DFT results

* Sn2LaTaO6 [C2/m, monoclinic]: GGA-PBE calculated minimum direct energy gap 1.941 eV